CrSb3S8 [R-3m], sheet, 2L / DFT-r2SCAN / E_vac − EF: 5.49 eV
Nb2Mo3(0001) [R-3m], 9.2 Å thick layer / DFT-HSE06 / E_vac − EF: 3.83 eV
Ba2Pt3, (110) film, ca. 7 Å thick / rev-vdW-DF2 / E_vac − EF: 3.21 eV
Sc5CO5(100) [C2/m], 4.7 Å thick layer / HSEsol / E_vac − EF: 2.20 eV
In3Ga2Te5(100) [I4/mmm], 8.6 Å thick layer / HSE12 / E_vac − EF: 4.66 eV
MgCu4P2, (001) film, roughly 9 angstroms thick, using the ordered phase's crystallographic axes / DFT-PBEsol / E_vac − EF: 4.83 eV
Ti8Zn [I4/mmm], (001) surface, 7.8 Å film / DFT-r2SCAN / E_vac − EF: 3.71 eV
Mg2NiSi(11-20) [P63/mmc], 8.2 Å thick layer / DFT-HSE06 / E_vac − EF: 4.08 eV